DFT results

## 3C-CSi, manganese-on-carbon substitution, q = +1, spin moment 2 μB, Mn relaxed off-site into an interstitial-vacancy-like configuration, without phonon-carrier scattering
HSE06 (partly with r²SCAN force constants) + T-matrix and Boltzmann transport results
remark: the same calculation in r2SCAN missed its lab check on dopants that give free carriers; the defect's scattering is probably a little low; leaves out scattering by the defect's spin or reorientation; may not be converged in the phonon mesh; rough, as it's largely extrapolated to long waves; from a small supercell, whose images affect the defect strongly
kL (300 K, defect conc. 1e21 cm⁻³): 74.4 W m-1 K-1